F-saturated Si(111) (one F bonded to each top Si atom) after 6.9 F per nm² has been adsorbed, periodic surface cell, 1.15 nm² in area by r²SCAN+rVV10 (remark: a rebuilt layer, which a real surface needn't reach; from a provisional projection) → average F–Si ICOHP of added F bonded to 1 Si -8.33 eV, ICOBI bond index of the F–Si bonds, averaged over added F with Si coordination number 1 0.65